Computed values

BaCd<sub>2</sub>(AsO<sub>4</sub>)<sub>2</sub> (space group R-3, no. 148) by r²SCAN shifted to the HSE06 gap -> refractive index at long wavelengths 1.84, electronic permittivity 3.40, refractive index at 589 nm 1.87, birefringence at long wavelengths 0.000, birefringence at 589 nm 0.002, Abbe number 39
strontium manganese fluoride SrMnF<sub>6</sub> (space group R-3, no. 148) by r²SCAN+U shifted to the HSE06 gap -> refractive index at long wavelengths 1.55, electronic permittivity 2.42, refractive index at 589 nm 1.57, birefringence at long wavelengths 0.008, birefringence at 589 nm 0.009, Abbe number 41